Simulation summary

PBEsol predicts that a slab model of the (001) surface of Ni4Au2Sn7 (about 8 Å thick (on the ordered crystal's own axes), with Pb for the outermost Sn) has a density of states within about 0.2 eV of the Fermi level of 0.630 states/eV per atom.